Relaxed structures from a DFT study of the aqueous equilibrium [Sb(OH)6]⁻ + C6H6O2 ⇌ [Sb(C6H4O2)(OH)4]⁻ + 2 H2O; ligand, in any protonation state: catecholate

They can include metastable forms and fragments. Learned potentials proposed many of the starting structures.

A dissolved species (6 C, 8 H, 6 O and 1 Sb atoms, charge -1, singlet), relaxed in B3LYP-D4 in a continuum of water:
21
pbc="F F F"
Sb 0.818 -1.139 1.47
O 1.336 0.411 0.207
C 0.292 0.822 -0.553
C 0.402 1.855 -1.486
C -0.715 2.232 -2.246
C -1.938 1.577 -2.072
C -2.057 0.539 -1.137
C -0.95 0.159 -0.375
O -1.004 -0.834 0.545
H 1.365 2.358 -1.61
H -0.622 3.041 -2.974
H -2.808 1.87 -2.665
H -3.006 0.018 -0.99
O 2.69 -1.239 2.148
O -0.007 -2.487 2.685
O 0.389 0.155 2.938
O 1.312 -2.534 0.099
H 3.219 -1.829 1.587
H 0.06 -3.369 2.284
H 0.647 1.05 2.668
H 0.577 -2.657 -0.523

A dissolved species (6 C, 10 H, 7 O and 1 Sb atoms, charge -1, singlet), relaxed in B3LYP-D4 in a continuum of water:
24
pbc="F F F"
Sb 1.665 -1.182 0.172
O 0.994 0.746 0.074
C -0.308 1.097 -0.103
C -0.769 1.507 -1.361
C -2.085 1.945 -1.537
C -2.958 1.967 -0.445
C -2.515 1.545 0.813
C -1.2 1.102 0.996
O -0.809 0.709 2.24
H -0.066 1.485 -2.197
H -2.424 2.268 -2.525
H -3.989 2.309 -0.568
H -3.189 1.548 1.674
O 1.241 -1.039 2.15
O 3.459 -0.408 0.618
O 2.004 -1.067 -1.814
O 2.46 -3.021 0.354
O -0.181 -1.951 -0.094
H -0.007 0.121 2.212
H 0.985 -1.902 2.515
H 3.948 -0.236 -0.203
H 2.379 -1.909 -2.123
H 1.768 -3.683 0.19
H -0.403 -1.95 -1.039

A dissolved species (6 C, 8 H, 6 O and 1 Sb atoms, charge -1, singlet), relaxed in B3LYP-D4 in a continuum of water:
21
pbc="F F F"
Sb -1.721 0.128 -0.952
O -0.879 -0.705 0.74
C 0.455 -0.473 0.812
C 1.245 -0.946 1.861
C 2.621 -0.673 1.875
C 3.202 0.07 0.843
C 2.414 0.549 -0.214
C 1.044 0.282 -0.234
O 0.231 0.718 -1.226
H 0.776 -1.525 2.66
H 3.236 -1.046 2.698
H 4.275 0.279 0.853
H 2.854 1.132 -1.027
O -2.177 1.808 0.066
O -1.273 -1.482 -2.057
O -2.271 1.076 -2.618
O -3.473 -0.726 -0.509
H -1.922 1.705 0.998
H -2.564 1.978 -2.407
H -2.061 -2.035 -2.181
H -4.013 -0.112 0.017

A dissolved species (6 C, 8 H, 6 O and 1 Sb atoms, charge -1, singlet), relaxed in B3LYP-D4 in a continuum of water:
21
pbc="F F F"
Sb 0.057 -1.077 -1.585
O -0.561 0.79 -0.982
C -0.331 1.004 0.336
C -0.659 2.202 0.974
C -0.394 2.359 2.342
C 0.197 1.321 3.069
C 0.53 0.114 2.435
C 0.269 -0.049 1.074
O 0.568 -1.189 0.404
H -1.12 3.004 0.392
H -0.652 3.299 2.836
H 0.404 1.444 4.135
H 0.993 -0.705 2.99
O -0.366 -0.623 -3.485
O 0.569 -2.991 -1.847
O 1.932 -0.429 -1.912
O -1.822 -1.692 -1.215
H -1.285 -0.867 -3.684
H 1.513 -3.051 -2.069
H 2.051 -0.213 -2.851
H -1.894 -2.65 -1.357

A dissolved species with 12 outer waters (6 C, 32 H, 18 O and 1 Sb atoms, charge -1, singlet), relaxed in B3LYP-D4 in a continuum of water:
57
pbc="F F F"
Sb 0.835 -0.354 0.234
O -0.138 1.216 1.153
C 0.072 1.237 2.494
C -0.412 2.259 3.311
C -0.17 2.217 4.692
C 0.558 1.161 5.249
C 1.054 0.136 4.431
C 0.814 0.17 3.057
O 1.266 -0.793 2.213
H -0.978 3.078 2.861
H -0.553 3.018 5.329
H 0.747 1.131 6.325
H 1.628 -0.694 4.85
O 0.337 0.243 -1.608
O 1.841 -1.979 -0.323
O 2.498 0.763 0.159
O -0.878 -1.376 0.431
H -0.212 -0.452 -2.072
H 2.665 -1.724 -0.798
H 2.277 1.693 -0.101
H -0.898 -2.201 -0.108
O 2.329 0.351 -3.506
H 1.616 0.335 -2.821
H 2.004 -0.23 -4.21
O 1.102 -4.446 0.499
H 0.843 -4.206 1.418
H 1.495 -3.602 0.168
O 1.875 3.363 -0.582
H 1.017 3.26 -1.062
H 1.654 3.857 0.222
O -3.197 -0.145 -0.2
H -2.343 -0.589 0.061
H -3.859 -0.455 0.436
O 4.069 -0.687 -1.563
H 3.595 -0.425 -2.384
H 3.698 -0.051 -0.906
O -0.449 2.779 -1.972
H -0.179 1.826 -1.906
H -1.209 2.828 -1.346
O -3.564 -0.661 -2.85
H -3.528 -0.493 -1.875
H -4.257 -1.328 -2.967
O -2.309 2.499 0.075
H -2.797 1.664 -0.1
H -1.516 2.159 0.548
O -0.998 -1.663 -2.964
H -1.939 -1.364 -2.986
H -0.995 -2.439 -2.365
O -1.016 -3.75 -1.046
H -1.824 -4.249 -0.853
H -0.299 -4.158 -0.492
O -1.076 3.339 -4.585
H -0.31 3.822 -4.929
H -0.848 3.15 -3.641
O 0.519 -3.334 3.004
H 0.771 -2.422 2.726
H -0.433 -3.283 3.176
